Compound; Space group; Functional; Formation enthalpy [eV per atom]
K1 Te2 Zr1; #160; r2SCAN+rVV10; -1.2
Al2 Cu1 Rh1; #123; r²SCAN; -0.7
Se4 Ta2 Te2 V1; #156; r2SCAN+rVV10; -0.7
Ba2 O6 Sc1 Sn1; #225; r²SCAN; -2.8
Ta1 V6 W5; #71; r²SCAN; -0.1
Po3 Ra1 Sr2; #164; r2SCAN+rVV10; -1.7
O4 Rh2 Zn1; #227; r²SCAN; -1.1
LaAgSi; P63mc; r²SCAN; -0.6
C3H7N5O6; #2; r2SCAN+rVV10; -0.5
Tl2MoBr6; I4/m; r2SCAN+U+rVV10; -0.8
Y4Ni3Au; Pmm2; r²SCAN; -0.5
BaIn4Ge2; P42/mnm; r²SCAN; -0.2